## ScHf4Ti in Amm2
r²SCAN results
largest Hf–ligand distance in the first coordination shell: 3.237 angstrom

## TiHfSi2O8 in C222
r²SCAN results
largest Hf–ligand distance in the first coordination shell: 2.116 angstrom

## Ni5Hf in Cmmm, (100) in-plane biaxial strain of +1.5%
r²SCAN results
largest Hf–ligand distance in the first coordination shell: 2.651 angstrom
relative change in the (100) interplanar spacing: -1.829 %

## Zr3HfSc in Cm, (001) in-plane biaxial strain of +0.8%
r²SCAN results
largest Hf–ligand distance in the first coordination shell: 3.234 angstrom
relative change in the (001) interplanar spacing: -0.804 %

## In3ZrHf2Mg6 in C2/m, P = 2 GPa
r²SCAN results
largest Hf–ligand distance in the first coordination shell: 3.098 angstrom
change in cell volume: -2.600 %

## HfCu2BaS4 in I222, +2.4% strain applied along the [100] axis
r²SCAN results
largest Hf–ligand distance in the first coordination shell: 2.408 angstrom
mean ε_trans: -0.831 %

## AlHf2Si2 in Immm, (010) in-plane biaxial strain of +1.6%
r²SCAN results
largest Hf–ligand distance in the first coordination shell: 3.431 angstrom
relative change in the (010) interplanar spacing: -1.580 %